At the SevenNet-0 (machine-learned potential) level, Ga3InN4 (Pm-3m) shows a G_H of 113.3 GPa, a Young's modulus (Voigt–Reuss–Hill average) of 296.0 GPa, a second-order elastic constant C11 of 351.7 GPa, a second-order elastic constant C12 of 206.1 GPa, a second-order elastic constant C44 of 152.3 GPa and a ν_H of 0.306. At the DFT (PBEsol) level, WTiCN (P-3m1) (+1.5% biaxial strain in the (0001) plane) shows an ε_zz (z normal to the (0001) plane) of -1.075 %.